According to r²SCAN, an O atom (bonded to 2 In, 1 Ga and 1 Zn; 2.80 Å from the defect) at interstitial H (charge -1; as a hydroxyl; nearest metals Ga at 2.5 Å, Ga at 2.7 Å, In at 2.7 Å, Zn at 2.7 Å and Ga at 2.8 Å) in amorphous form of InGaZnO₄ (remark: such values missed their lab check; a learned potential made the glass; it may ionize in a larger cell; metals trap two of the electrons, and in HSE06 such forms are almost never as stable as charge +1; includes a lasting rearrangement of the glass) has a NQCC C_Q for ¹⁷O of -2.00 MHz and an asymmetry parameter η of the electric field gradient tensor of 0.51.